Simulation summary

Crystal	Symmetry	System	Method	Remark	Result
aqueous cleavage of the Ge-Si bond of Ge(OH)-Si at a corner of a ten-atom cage cut from silicon and capped with H, as on a (111) face, with Si elsewhere (a cluster model of SiGe) by HF2⁻	-	3 additional explicit water molecules, 1 M etchant, direct pathway without adduct formation	PBE0-D3(BJ)/SMD//B3LYP-D4	this method missed its lab check	ΔG of the reactant complex vs. separated reactants (25 °C) 19.9 kJ/mol; transition-state free energy at 25 °C for germanium–fluorine bond formation, germanium–silicon bond cleavage and 2 hydrogen transfers, referenced to infinitely separated reactants 150.2 kJ/mol; G_rel of the product complex (25 °C, reference: infinitely separated reactants) 39.6 kJ/mol
AlI3* on Al/Rh-terminated RhAl(110) precovered with 15.8 Al*/nm²	-	simulation cell of 1.01 nm² in the surface plane	rev-vdW-DF2	the surface itself rearranges	q_Bader(ads) -1.18 e; work function change upon adsorption, ΔΦ 0.28 eV; highest unscaled harmonic adsorbate frequency ω_max 285 cm^-1
amorphous-phase Ga2O3	-	Ga atom (bonded to 5 O; 2.92 Å from the defect) at an O vacancy holding one H (charge -1; as H on metal; the missing O was bonded to 3 Ga; nearest metals Ga at 1.5 Å, Ga at 1.7 Å, Ga at 2.0 Å, Ga at 3.1 Å and Ga at 3.3 Å)	DFT-r2SCAN	such values missed their lab check; a learned potential made the glass; metals trap two of the electrons	⁷¹Ga quadrupolar coupling constant C_Q -16.3 MHz; electric-field-gradient (EFG) asymmetry η 0.29
t-HfO2	-	silver substituting for hafnium	G0W0 from r2SCAN + r2SCAN relaxation energies	less sure for a partly filled d or f shell; the host's gap may be too narrow; not converged with the cell's size; not checked against measurements	(1−/1+) defect level above the top of the valence band 1.49 eV; (2−/1−) defect level above the top of the valence band 1.74 eV; (3−/2−) defect level above the top of the valence band 2.25 eV; (4−/3−) defect level above the top of the valence band 6.30 eV
cleavage of the Si–N bond of the silicon nitride cluster model Si(OH)3-NHSiH3 by H3PO4 in aqueous solution	-	6 additional explicit H₂O, etchant at 1 mol L⁻¹, associative reaction path	PBE0-D3(BJ)/SMD//B3LYP-D4	this method missed its lab check; the change with temperature is unreliable; ωB97M-V's Si-N barriers are far below those from measured etch rates	log10 of the per-bond transition state theory rate in s⁻¹ at 80 °C in 1 M etchant 5.5; log10 of the per-bond transition state theory rate in s⁻¹ at 160 °C in 1 M etchant 4.8
gaseous Co(MeCp)(chd)	-	name: (1,3-cyclohexadiene)(methylcyclopentadienyl)cobalt	ωB97M-V//ωB97X-D3(BJ)	not checked against measurements; the double hybrid and the other functionals disagree	vertical IE 6.60 eV; adiabatic ionization energy 6.15 eV; adiabatic EA 0.07 eV; negative-ion vertical detachment energy 0.38 eV
non-crystalline In-Ga oxide of metal composition In:Ga = 3:1	-	O atom (bonded to 4 In at 2.13 to 2.20 Å), defect-free, melt-quenched sample 7	HSE06 on r2SCAN geometries	such values missed their lab check; a learned potential made the glass; the sign means little, as η is near 1	¹⁷O NMR quadrupolar coupling parameter C_Q 1.20 MHz
HCHO adsorbed on the Si/Ti-terminated Ti5Si3(0001) surface	-	-	RPBE//rev-vdW-DF2	the same calculation in rev-vdW-DF2 missed its lab check; the program warned about an electronic state	adsorption energy ΔE_ads (exothermic negative) -2.25 eV; ΔEf (vs. CH4(g), H2O(g), H2(g)) 0.12 eV
the gas-phase abstraction Ti(CH3)Cl3 + SiH3 → Ti(CH3)Cl2 + SiH3Cl	-	-	CCSD(T)//ωB97X-D3(BJ)	the same calculation in ωB97M-V missed its lab check on activation energies; its basis overbinds saddles with such heavy atoms, so the barrier is probably too low	enthalpy of the doublet transition state relative to the separated reactants at 298 K -1.5 kJ/mol
an O vacancy near the interface of HfO2 on Ge(001)	-	0.4 Å into the amorphous HfO2 from interface 1, the upper (001) face of Ge against HfO2, at a site bonded to 2 Ge + 1 Hf	DFT-HSE06	one site in one model; a broken-symmetry spin state	net magnetic moment (spin only) in charge state +2 0.00 μ_B; shortest Ge-Hf internuclear distance across the vacancy with the defect in charge state +2 4.07 angstrom; max. Hirshfeld spin per atom (Ge, q = +2) 0.40 μ_B
diamond(111), with one H on each top C atom, after adsorbing 13.7 H per nm²	-	lateral cell area of 0.88 nm²	r2SCAN+rVV10	a rebuilt layer, which a real surface needn't reach	back bonds broken per computational cell 34
the reaction MoH2Cp2* → MoH2(Cp)* + (Cp)* on Mo(110) precovered with 4.6 NH per nm²	-	1.75 nm² cell	optB88-vdW//rev-vdW-DF2	the same calculation in rev-vdW-DF2 missed its lab check on clean surfaces' barriers; an adsorbate's ring lies on the surface, and has nearly left its metal	energy barrier for the surface reaction from the adsorbed initial state 0.35 eV
post-reactive complex for WBr5 + Al(C2H5)3 → W(C2H5)Br4 + Al(C2H5)2Br (ligand exchange, gas phase)	-	total electron spin 1/2	r2SCAN-D4//ωB97X-D3(BJ)	not checked against measurements; strong spin-orbit coupling is left out	ΔH(298 K) relative to separated reactants -151.3 kJ/mol
monoclinic ZrO2	-	beryllium substituting for zirconium, charge -1, spin 1/2, about C1 symmetry, nucleus: Zr with 7 O at 2.05 to 2.21 Å, 2.2 Å from the atom with the most spin	DFT-HSE06	this charge is never the stable one	quadrupole interaction constant eQV_zz/h for zirconium-91 -29.8 MHz; EFG asymmetry (Vxx − Vyy)/Vzz 0.85; local spin population from Voronoi analysis -0.016 electrons; Ns↑ − Ns↓ in the atom's PAW sphere -0.003 electrons; local p-channel spin population (PAW-sphere projection) -0.001 electrons; integrated d spin density inside the atomic PAW sphere -0.012 electrons
amorphous phase of In-Ga-Zn-O with 1:2:1 cation stoichiometry	-	O atom (bonded to 3 In and 1 Ga; 3.44 Å from the defect) at an O vacancy (charge 0; the missing O was bonded to 1 In and 2 Zn; nearest metals Zn at 1.6 Å, In at 1.6 Å, Zn at 1.9 Å, Ga at 3.4 Å and Ga at 3.6 Å)	DFT-r2SCAN	not checked against measurements; a learned potential made the glass; with the core hole its sign may differ	initial-state O 1s binding energy relative to the average for oxygen in the defect-free film 0.40 eV; initial-state O 1s core-level binding energy shift relative to the same atom in the defect-free structure 0.20 eV
hexagonal wurtzite AlN(0001) slab between the Ti-terminated (111) surfaces of two TiN electrodes shorted together	-	8 cation planes thick, rock-salt TiN strained to fit the film, abrupt single-domain model, with 1 N added for each outermost cation at its top interface, polarized away from the top interface	RPBE on r2SCAN+rVV10 geometries	not checked against measurements; an electrode reconstructed; includes any change in the interface's reconstruction	excess-N formation energy E_f relative to the stoichiometric interface (μN from N2 at 0 K, uncorrected) -0.25 eV per N added
complex formation equilibrium H4SiO4 + [Zr(H3SiO4)(OH)(H2O)6]²⁺ ⇌ [Zr(H3SiO4)2(H2O)6]²⁺ + H2O in aqueous medium	-	ligand, in any protonation state: silicate	PBE0-D3(BJ)/SMD//B3LYP-D4 with 12 explicit outer waters	not checked against measurements, and ωB97M-V/SMD's mean absolute error on binding constants is 2.5 log units	log_10 K (25 °C) 1.9
single F atom adsorbed on monolayer 1T-ZrS2	-	-	HSE06+D3(BJ)//r2SCAN+rVV10	not checked against measurements; the program warned about an electronic state; may depend on the cell and k-mesh	atomic adsorption energy with respect to the isolated atom (negative means binding) -2.019 eV
rutile GeO2	P42/mnm, no. 136	gold substituting for germanium, charge -1, spin 1, about D2h symmetry, nucleus: O with 3 Ge at 1.85 to 1.90 Å, 4.39 Å from the atom with the most spin, mean of 2 alike	DD-PBE0 on HSE06 geometries	-	¹⁷O Fermi contact term -9.70 MHz; uniaxial hyperfine constant b of the oxygen-17 nucleus (A∥ = a + 2b) -1.06 MHz; ¹⁷O quadrupole coupling constant 7.67 MHz; local spin population from Voronoi analysis 0.012 electrons
Ge(111), with one H on each top Ge atom	-	etch step (*Ge)3GeH + MeOH(g) → (*Ge)3Ge(OCH3) + H2(g) (MeOH replacing H), 1.25 nm² cell	r2SCAN+rVV10	-	Δμz per cell (TS − initial surface, z pointing out of the surface) 0.12 e Å; partial atomic charge (Hirshfeld) of the reacting Ge in the transition structure 0.15 e; partial atomic charge (Hirshfeld) of the reacting O in the transition structure -0.16 e; post-reaction outward dipole of the simulation cell minus that of the pre-reaction surface (any gas-phase product excluded) 0.01 e Å
TaN	P-62m, no. 189	diffusion of interstitial sulfur, kick-out configuration with S in place of N at the energy minimum, transport along the fastest axis [001], 1 bar S2 atmosphere, hypothetical dilute solution with no compound forming	r2SCAN + harmonic transition-state theory	not checked against measurements; the small cell strains the interstitial, raising its energy; the small cell strains the saddle, raising its energy; one saddle of the network is mostly a move of host atoms, with an assumed prefactor; a lower path may have been missed	base-10 logarithm of the permeability in atoms per meter per second at 100 °C -99.0; base-10 logarithm of the permeability in atoms per meter per second at 400 °C -47.5; base-10 logarithm of the permeability in atoms per meter per second at 800 °C -23.5
gaseous GeMe3(CF3)	-	name: trimethyl(trifluoromethyl)germane	binary-encounter-Bethe (BEB) theory on G0W0 levels//ωB97X-D3(BJ)	not checked against measurements	total electron-impact ionization cross section at 100 eV 17.1 Å²; total electron-impact ionization cross section at 200 eV 14.2 Å²; total electron-impact ionization cross section at 500 eV 8.69 Å²; total electron-impact ionization cross section at 1000 eV 5.36 Å²
NiAl	Pm-3m, no. 221	adsorbed atomic O on the (110) surface, unreconstructed, with the step along [1-11], on the vicinal (5 4 -1) surface with terraces 10.5 Å wide, one O per 9.9 Å of step, with O at the step, bonded to 1 Al of the step's foot, 1 Al of the step's edge, 1 Al of the terrace and 1 Ni of the step's foot	DFT-PBEsol	not checked against measurements; on a coarse k-mesh; may be a saddle	energy relative to the most stable step site 0.31 eV
Pca2₁ HfO2 with La on 6.25% and Nb on 6.25% of the cation sites	-	(001) film, +2% biaxial strain, Hf28La2Nb2O64 SQS cell, homogeneous polarization switching with polar and spacer layers interchanged	r2SCAN+rVV10	not checked against measurements	energy difference between the reversed and initial states at fixed dopant positions -3.2 meV per formula unit; spontaneous polarization Ps (half the switched charge along c) 43.5 μC/cm²